formula & case & functional & remark & isotropic ⁶⁹Ga hyperfine coupling a [MHz] & axial ⁶⁹Ga hyperfine coupling b (A∥ = a + 2b) [MHz] \\
\hline
α-gallium(III) nitride & Mn_{Ga}-Cd_{Ga} pair, charge 0, spin 3/2, about Cs symmetry, nucleus: Ga with 4 N at 1.94 to 1.95 Å, 3.22 Å from the atom with the most spin, mean of 2 alike & HSE & the isotropic part lacks core polarization & 19.2 & 1.65 \\